Calculated properties

Sr2NiSi (Amm2); r2SCAN; Ni–Si nearest-neighbor distance 2.25 angstrom; Sr–Ni nearest-neighbor distance 3.05 angstrom; Sr–Si nearest-neighbor distance 3.07 angstrom